Simulation summary

ordered Mg₀.₅Zn₀.₅O in R3̄m, No. 166, biaxially strained by +3% in the (0001) plane by PBEsol on HSE06 bands + spin-orbit coupling -> electron mobility at 300 K (mean over directions) 228.1 cm²/(V s), electron mobility at 300 K (in the strained plane, on average) 223.1 cm²/(V s), electron mobility at 300 K (normal to the strained plane) 237.9 cm²/(V s)